First-principles data

| crystal | symmetry | system | functional | remark | result |
|---|---|---|---|---|---|
| Ge3 Sc2 (011) | No. 71 | top layer half a plane of Ge, then Sc | r²SCAN | - | average surface stress (f_xx + f_yy)/2 (positive in tension) 0.9 N/m |
| Cu5 S7 Sn2 | No. 5 | - | r²SCAN | - | D(E_F) with spin-orbit interaction 0.37 per eV per atom |
| CaCuSF | P4/nmm | Mn on Cu's site | r²SCAN with HSE06 band edges | - | unpaired electron count at charge +1 5; unpaired electron count at charge 0 4; unpaired electron count at charge -1 3 |
| cubic cadmium(II) selenide | No. 216 | hydrogen interstitial (H_i) | r²SCAN+rVV10 with HSE06 band edges | - | E(1+/0) - E_VBM 1.51 eV; E_CBM - E(1+/0) 0.01 eV |
| Ca0.75Sr0.25Rh2Ge2 | I4/mmm | random alloy | r²SCAN | - | cell volume per atom 18.1 Å3/atom |
| silicon(IV) selenide | No. 122 | bromine-on-selenium substitution (Br_Se) | r²SCAN+rVV10 with HSE06 band edges | - | E(1+/0) - E_VBM 1.95 eV; E_CBM - E(1+/0) 1.32 eV; E(0/1-) - E_VBM 2.15 eV; E_CBM - E(0/1-) 1.12 eV |
| Ag2 Ga1 S4 Y1 | No. 1 | small electron polaron | r²SCAN | no self-trapped carrier was found | stabilisation energy of the self-trapped state 0.00 eV |
| zinc-blende aluminium arsenide | - | interstitial palladium diffusion, neutral charge state | RPA+ on r²SCAN's orbitals | The lowest form's or the saddle's largest moves, in the smaller cell and then in HSE06, add up to over 0.8 Å, so HSE06's value is less sure | migration energy E_m for 3D transport 0.13 eV |